Computed values

C in Fd$\bar{3}$m, Ge-vacancy complex (VC–GeC), charge 0, spin 1, about D3d symmetry, nucleus: C with 4 C at 1.51 to 1.56 Å, 1.51 Å from the atom with the most spin, mean of 12 alike by HSE => ¹³C isotropic hyperfine parameter a$_{iso}$ -3.73 MHz, axial component b of the carbon-13 hyperfine tensor (A∥ = a + 2b) 0.81 MHz, net unpaired spin inside the atomic Voronoi polyhedron 0.006 electrons, spin-up minus spin-down s occupation in the atom's PAW sphere -0.001 electrons, p contribution to the site's PAW-sphere spin magnetisation 0.003 electrons
4H-CSi, P–Mg defect pair (PC–MgSi), 4H polytype, charge 0, spin 1/2, on the quasi-cubic site of C and the quasi-cubic site of Si, about Cs symmetry, nucleus: C with 3 Si at 1.81 to 1.82 Å and 1 Mg at 2.03 Å, 3.56 Å from the atom with the most spin, mean of 2 alike by DD-PBE0 on HSE06 geometries => ¹³C isotropic hyperfine parameter a$_{iso}$ 2.66 MHz, axial component b of the carbon-13 hyperfine tensor (A∥ = a + 2b) 4.14 MHz, net unpaired spin inside the atomic Voronoi polyhedron 0.039 electrons